Task: estimate the PBE0-D3(BJ)//ωB97X-D3(BJ) result for the electron-attachment-induced cleavage of vapor-phase SbO2Cl into neutral SbOCl and the atomic oxygen anion (remark: not checked against measurements).
Answer: thermochemical threshold energy at 0 K 0.73 eV